Crystal & Space group & Case & Functional & Remark & Result \\
\hline
Ti2N & P42/mnm & anti-rutile-type structure, in tension along [001], other stresses relaxed & DFT-PBEsol & - & true axial stress σ$_t$ under 15% tensile strain 36.0 GPa; true axial stress σ$_t$ under 17.5% tensile strain 38.4 GPa; true axial stress σ$_t$ under 20% tensile strain 40.2 GPa; true axial stress σ$_t$ under 22.5% tensile strain 41.4 GPa; true axial stress σ$_t$ under 25% tensile strain 42.1 GPa; true axial stress σ$_t$ under 27.5% tensile strain 42.4 GPa \\
copper & #225 & ordered alloy with Cd substituting for 1 of 16 Cu atoms, neutral Im-3m Cu$_{15}$Cd cell, [110] uniaxial tensile loading, all other stresses relaxed to zero & RPBE & - & true axial stress σ$_t$ under 1% tensile strain 1.04 GPa; true axial stress σ$_t$ under 2.5% tensile strain 2.19 GPa; true axial stress σ$_t$ under 5% tensile strain 3.34 GPa; true axial stress σ$_t$ under 6.2% tensile strain 3.57 GPa; true axial stress σ$_t$ under 6.7% tensile strain 3.60 GPa; true axial stress σ$_t$ under 7.1% tensile strain 3.62 GPa \\
molybdenum & #229 & ordered alloy with Ni substituting for 1 of 16 Mo atoms, Mo$_{15}$Ni (Pm-3m), neutral cell, [100] uniaxial tension with lateral and shear stresses relaxed & DFT-r2SCAN & - & true axial stress σ$_t$ under 1% tensile strain 3.44 GPa; true axial stress σ$_t$ under 2.5% tensile strain 8.21 GPa; true axial stress σ$_t$ under 5% tensile strain 15.1 GPa; true axial stress σ$_t$ under 7.5% tensile strain 20.5 GPa; true axial stress σ$_t$ under 10% tensile strain 24.4 GPa; true axial stress σ$_t$ under 11.2% tensile strain 25.3 GPa \\
tetragonal pentamolybdenum trisilicide & #140 & W$_5$Si$_3$-type, uniaxial tension along [100], other stress components relaxed & DFT-r2SCAN & - & true axial stress σ$_t$ under 1% tensile strain 3.49 GPa; true axial stress σ$_t$ under 2.5% tensile strain 8.12 GPa; true axial stress σ$_t$ under 5% tensile strain 14.3 GPa; true axial stress σ$_t$ under 7.5% tensile strain 18.8 GPa; true axial stress σ$_t$ under 10% tensile strain 21.9 GPa; true axial stress σ$_t$ under 12.5% tensile strain 23.6 GPa \\
hexagonal silicon carbide & #186 & polytype 6H, tensile axis [10$\bar{1}$0], other σ$_{ij}$ = 0 & RPBE & - & true axial stress σ$_t$ under 15% tensile strain 46.2 GPa; true axial stress σ$_t$ under 17.5% tensile strain 46.9 GPa; true axial stress σ$_t$ under 18.8% tensile strain 46.0 GPa; true axial stress σ$_t$ under 20% tensile strain 43.3 GPa \\
tungsten & #229 & ordered alloy with Pd substituting for 1 of 16 W atoms, W$_{15}$Pd (Pm-3m), neutral cell, [100] uniaxial tension with lateral and shear stresses relaxed & DFT-PBEsol & - & true axial stress σ$_t$ under 15% tensile strain 21.6 GPa; true axial stress σ$_t$ under 17.5% tensile strain 19.4 GPa \\
cubic cobalt monosilicide & #198 & B20 structure, loaded in tension along [110] under uniaxial stress & DFT-r2SCAN & - & true axial stress σ$_t$ under 1% tensile strain 3.28 GPa; true axial stress σ$_t$ under 2.5% tensile strain 7.82 GPa; true axial stress σ$_t$ under 5% tensile strain 14.4 GPa; true axial stress σ$_t$ under 7.5% tensile strain 19.6 GPa; true axial stress σ$_t$ under 10% tensile strain 23.7 GPa; true axial stress σ$_t$ under 12.5% tensile strain 26.3 GPa \\
Mo3Al & Pm-3n & Cr3Si-type structure, in tension along [110], other stresses relaxed & DFT-r2SCAN & - & true axial stress σ$_t$ under 15% tensile strain 28.8 GPa; true axial stress σ$_t$ under 17.5% tensile strain 30.5 GPa; true axial stress σ$_t$ under 20% tensile strain 31.3 GPa; true axial stress σ$_t$ under 22.5% tensile strain 31.7 GPa; true axial stress σ$_t$ under 25% tensile strain 31.5 GPa; true axial stress σ$_t$ under 27.5% tensile strain 30.9 GPa \\
cubic cobalt & #225 & stretched along [100], otherwise unconstrained & DFT-PBEsol & past the first instability in PBEsol & true axial stress σ$_t$ under 15% tensile strain 28.9 GPa; true axial stress σ$_t$ under 17.5% tensile strain 32.4 GPa; true axial stress σ$_t$ under 20% tensile strain 35.2 GPa; true axial stress σ$_t$ under 22.5% tensile strain 37.7 GPa; true axial stress σ$_t$ under 25% tensile strain 39.2 GPa; true axial stress σ$_t$ under 27.5% tensile strain 39.7 GPa \\
hexagonal zinc(II) oxide & #186 & wurtzite, [0001] tension at a fixed hydrostatic pressure of 4 GPa, other stress components relaxed, stress and strain relative to the hydrostatic state & RPBE & - & true axial stress σ$_t$ under 1% tensile strain 1.39 GPa; true axial stress σ$_t$ under 2.5% tensile strain 3.60 GPa; true axial stress σ$_t$ under 5% tensile strain 7.61 GPa; true axial stress σ$_t$ under 7.5% tensile strain 11.9 GPa; true axial stress σ$_t$ under 10% tensile strain 16.3 GPa; true axial stress σ$_t$ under 12.5% tensile strain 20.2 GPa \\
ruthenium metal & #194 & ordered alloy with Zr substituting for 1 of 16 Ru atoms, P$\bar{6}$m2 Ru$_{15}$Zr cell, zero net charge, [0001] tensile loading, transverse and shear stresses relaxed & DFT-r2SCAN & run without spin, though a magnetic state lies lower at the highest stress & true axial stress σ$_t$ under 11.2% tensile strain 33.0 GPa; true axial stress σ$_t$ under 12.5% tensile strain 32.8 GPa; true axial stress σ$_t$ under 15% tensile strain 32.2 GPa \\
titanium mononitride & #225 & ordered alloy with Cr substituting for 1 of 8 Ti atoms, neutral Ti7CrN8 cell of symmetry Fm-3m, in tension along [100], other stresses relaxed & DFT-r2SCAN & the magnetic moment jumps along the path & true axial stress σ$_t$ under 1% tensile strain 5.22 GPa; true axial stress σ$_t$ under 2.5% tensile strain 12.0 GPa; true axial stress σ$_t$ under 5% tensile strain 20.7 GPa; true axial stress σ$_t$ under 6.2% tensile strain 23.7 GPa; true axial stress σ$_t$ under 7% tensile strain 25.1 GPa \\
tetragonal iridium dioxide & #136 & rutile-type structure, uniaxial tension along [110], other stresses relaxed & RPBE & past the first instability in r2SCAN & true axial stress σ$_t$ under 15% tensile strain 27.4 GPa \\
tetragonal niobium trialuminide & #139 & D0_22, constant P = 8 GPa, tension ∥ [001], other stress components relaxed, stress and strain relative to the hydrostatically compressed cell & DFT-PBEsol & - & true axial stress σ$_t$ under 15% tensile strain 33.3 GPa; true axial stress σ$_t$ under 17.5% tensile strain 36.0 GPa \\
NiSi2 & Fm-3m & fluorite-type structure, in tension along [111], other stresses relaxed & DFT-PBEsol & - & true axial stress σ$_t$ under 1% tensile strain 2.04 GPa; true axial stress σ$_t$ under 2.5% tensile strain 4.79 GPa; true axial stress σ$_t$ under 5% tensile strain 8.65 GPa; true axial stress σ$_t$ under 7.5% tensile strain 10.9 GPa; true axial stress σ$_t$ under 10% tensile strain 14.1 GPa; true axial stress σ$_t$ under 12.5% tensile strain 17.2 GPa \\